Formula & Symmetry & System & Functional & Remark & Computed widest gap in the density of states around EF [eV] & Computed ε(lowest unoccupied) − ε(highest occupied) [eV] \\
\hline
CN & Pnnm, #58 & boron substitutional on carbon (B_C), substituted fraction x = 1/16 & HSE06 hybrid DFT & - & 4.361 & 0.000 \\
Hg3ZnTe4 & I-42m, #121 & cadmium substitutional on mercury (Cd_Hg) (site 1 of 2), substituted fraction x = 1/12 & r²SCAN50 & - & 2.549 & 2.549 \\
ReSTe & I-4m2, #119 & cerium substitutional on rhenium (Ce_Re), substituted fraction x = 1/8 & HSE06 hybrid DFT & - & 0.238 & 0.000 \\
chromium disulfide (CrS2) & R3m, #160 & neutral oxygen interstitial (O_i), 48 atoms per supercell & HSE06+D3(BJ) & - & 0.908 & 0.908 \\
Li2YBiTe4 & P2/m, #10 & neutral tellurium interstitial (Te_i), 32 atoms per supercell & r2SCAN meta-GGA & - & 1.103 & 1.103 \\
Hf2CN4 & P-3m1, #164 & - & DD-PBE0 & - & 3.647 & 3.647 \\
PbSnSeTe & R-3m, #166 & sulfur substitutional on tellurium (S_Te) (next to 6 Sn), substituted fraction x = 1/8 & N12-SX & doubtful: the cells may differ in a second way, such as a distortion that only some of them made, so their differences needn't come from the stated change & 0.617 & 0.617 \\
SnGe3Si6 & I-4m2, #119 & indium substitutional on silicon (In_Si) (next to 2 Ge and 2 Si), substituted fraction x = 1/30 & HSE06 hybrid DFT & - & 0.614 & 0.000 \\